1. TaCuGa2 in P4/mmm: AM05 volume per atom 14.3 A^3/atom
2. intermetallic Ni<sub>5</sub>Cu<sub>7</sub> in Cmmm, orthorhombic: PBEsol bulk modulus B 194 GPa
3. PbMg2SeTe2 in P3m1: MS2 theoretical direct band gap 1.708 eV
4. Mg3ZnSTe3 in R3m: HSE06 theoretical E<sub>g</sub> 2.29 eV
5. InB<sub>3</sub>N<sub>4</sub> in Imm2, orthorhombic: r2SCAN+D3(BJ) volume per atom 11.4 A^3/atom
6. Al<sub>2</sub>In<sub>4</sub>N<sub>3</sub>Sb<sub>3</sub> in P3m1, trigonal: PBEsol ΔH<sub>f</sub> -0.05 eV/atom
7. Mg2SeS in P-4m2, -1% uniaxial strain along [100]: HSE06 theoretical E<sub>g</sub> 3.80 eV
8. anti-ThCr2Si2-type BiGd<sub>2</sub>O<sub>2</sub>: PBEsol+U net magnetization 2.80 μB per atom
9. intermetallic NbAg<sub>7</sub> in Fm-3m, cubic: WC (remark: without LO-TO splitting) maximum zone-center phonon frequency (no LO-TO splitting) 204 1/cm
10. GeAs<sub>2</sub>O<sub>7</sub> in P6<sub>3</sub>/m, hexagonal, keeping the SiAs<sub>2</sub>O<sub>7</sub> lattice: AK13 theoretical direct band gap 4.238 eV
11. intermetallic Nb<sub>2</sub>Co<sub>2</sub>GaBi in I-42d, tetragonal: MACE-MPA-0 (machine-learned potential) (remark: without LO-TO splitting) maximum zone-center phonon frequency (no LO-TO splitting) 253 1/cm
12. Cr3Ir13 in Amm2: PBEsol (remark: doubtful: two programs disagree under PBEsol) maximum atom-resolved spin moment 1.042 μ_B
13. platinum nickel selenide PtNi<sub>3</sub>Se<sub>6</sub> in R3, rhombohedral: r2SCAN ΔH<sub>f</sub> -0.30 eV/atom
14. La<sub>2</sub>Na<sub>2</sub>SbCl<sub>5</sub> in I4/mmm, tetragonal, pressure: 1 GPa: r2SCAN+D3(BJ) volumetric strain -4.229 %
15. radium bismuth oxide RaBi<sub>2</sub>O<sub>6</sub> in P-31m, trigonal: HSE06 theoretical direct band gap 2.799 eV, arithmetic mean of the Voigt and Reuss shear moduli 31.99 GPa, E<sub>Hill</sub> 84.26 GPa, stiffness matrix element C11 161.4 GPa, stiffness matrix element C12 86.21 GPa, stiffness matrix element C13 42.11 GPa
16. cubic Heusler Mn<sub>3</sub>Ge in Fm-3m, cubic: PBEsol+SOC (remark: doubtful) net magnetization 0.26 μB per atom [measured: Mn3Ge (D0_22, I4/mmm): saturation moment per atom 0.23 μB (298 K, composition Mn3.4Ge)]
17. intermetallic V<sub>6</sub>MnCo in Cmmm, orthorhombic, P4/mmm atomic arrangement: PBEsol volume per atom 12.0 A^3/atom
18. C10H6Se2 in P-1: HSE06+D3 theoretical direct band gap 3.205 eV, hole effective mass (harmonic mean over directions) 2.447 mₑ
19. CuNiLaNaAs<sub>2</sub> in P-6m2, hexagonal, -1.6% biaxial strain parallel to (0001): HSE06 average DOS within approximately ±0.4 eV of the Fermi level 0.253 states/eV per atom, strain-induced change in total energy 6.718 meV per atom, direction-averaged in-plane stress σ<sub>ip</sub> (positive for tension) -3.395 GPa
20. SnTiSe<sub>2</sub>Te<sub>2</sub> in P2/m, monoclinic: LDA (VWN) theoretical E<sub>g</sub> 0.00 eV
21. intermetallic TaCo<sub>6</sub>Ti<sub>5</sub> in Cmmm, orthorhombic: vdW-DF (remark: doubtful: it includes the strain energy of another functional's geometry) ΔH<sub>f</sub> -0.34 eV/atom
22. BaRu2SiP in I4mm, -1% uniaxial strain along [001]: r2SCAN length of lattice vector a 4.163 angstrom, c-axis lattice parameter 11.56 angstrom, volumetric mass density 6.605 g/cc, average nearest-neighbor distance 2.547 angstrom, shortest Ru nearest-neighbour distance 2.311 angstrom, largest Ru–ligand distance in the first coordination shell 2.345 angstrom
23. SiSe in Fm-3m, cubic: HSE06 (remark: doubtful: it includes the strain energy of another functional's geometry) energy relative to the Cmc21 phase 493.4 meV per atom
24. face-centered cubic Au, +1.5% (111) biaxial strain, out-of-plane dimension fixed: r2SCAN average DOS within approximately ±0.2 eV of the Fermi level 0.276 states/eV per atom, Fermi-surface average of v<sub>F</sub> 14.13 10⁵ m/s, direction-averaged in-plane stress σ<sub>ip</sub> (positive for tension) 4.068 GPa